aqueous cleavage of the Si-O bond of Si(OH)F2-OSiH3 (a cluster model of SiO2) by water (helped by NH4⁺), microsolvated by 3 extra waters, 1 mol/L etchant, associative route / B3LYP-D4/C-PCM (remark: this method missed its lab check) / G(top) − G(bottom) at 25 °C for the two points that set the ωB97M-V barrier 52.8 kJ/mol
Ga-Zn-O in the amorphous phase (Ga:Zn at. ratio 1:5), Zn atom (bonded to 4 O; 3.66 Å from the defect) at an O vacancy holding two H (charge 0; as two H on metals; the missing O was bonded to 4 Zn; nearest metals Zn at 1.7 Å, Zn at 1.8 Å, Zn at 2.8 Å, Zn at 2.9 Å and Zn at 3.7 Å) / DFT (r2SCAN) (remark: such values missed their lab check; a learned potential made the glass) / nuclear quadrupole coupling constant C_Q of ⁶⁷Zn -16.1 MHz / EFG tensor asymmetry 0.66
wurtzite-type GaN with calcium substituted on 16.7% and niobium on 8.33% of the cation sites, unstressed, disorder represented by a single Ga36Ca8Nb4N48 quasirandom cell / hybrid DFT (HSE06) (remark: not checked against measurements) / unit-cell parameter a 3.309 Å / c lattice parameter 5.286 Å
Al at the (10-13)[1-210] symmetric tilt boundary in hexagonal close-packed Ru, on Ru sites, solute coverage 4.5 atoms/nm² / r2SCAN + Landauer transport (remark: this method missed its lab check on pure metals' clean boundaries; may not be converged) / segregation-induced change in GB specific resistance 0.329 fΩ m² / ASR (area-specific resistance) 0.648 fΩ m² / ⟨R⟩, average electron reflection probability 53.3 % / Landauer–Büttiker conductance per unit area 0.8229 ×10¹⁵ S/m²
the aqueous cleavage of the Sn-O bond of Sn(OH)3-OSn(OH)3 (a cluster model of SnO2) by H3PO4, 3 further explicit waters, etchant at 1 mol/L, a path on which the metal first binds the new group / B3LYP-D4/C-PCM (remark: this method missed its lab check; rough, as its top isn't a saddle; the metal has fewer neighbors than in many solids, so may react far more easily than its film; the metal may hold too few waters; ωB97M-V's barriers on metals are below measured ones; forms with a further bridge, which can be much lower, were left out) / G(top) − G(bottom) at 25 °C for the two points that set the ωB97M-V barrier 37.7 kJ/mol
orthorhombic ZrO2 (Pca21), C on the Zr site / DD-RSH-CAM (remark: a further charge may be stable) / lowest value of q among the stable charge states -2 e
amorphous SiO2 with 4.1×10¹⁴ OH/cm², reaction O-H* + SiMe3(NMe2) → O-SiMe3* + HNMe2 (SiMe3(NMe2) = (dimethylamino)trimethylsilane), 1.45 nm² periodic slab model / ωB97M-V//r2SCAN+rVV10 (remark: not checked against measurements; one patch of a glass that a learned potential made; the slab has a lower form) / E(adsorbed products) − E(separated reactants) -1.50 eV / overall energy change of reaction from isolated reactants to isolated products -0.94 eV / overall reaction energy, separated reactants to separated products (annealed surface) -1.05 eV / reaction energy for desorption of the gaseous product 0.56 eV
In/Sb co-substituted anatase TiO2 with 1 In and 1 Sb on the Ti sublattice per 8 f.u., most stable of the configurations tested, unstressed P1 structure, axes as in ideal anatase with a ≤ b, single-domain constant-strain values at 0 K / r2SCAN+rVV10 with PBEsol's Born charges and ε∞ (remark: this method missed its lab check; the cell is polar, so this may be a frozen ferroelectric's response) / smallest eigenvalue of the static dielectric tensor 21.2 / intermediate principal value of the static permittivity tensor 56.8 / ε_static (largest eigenvalue) 67.0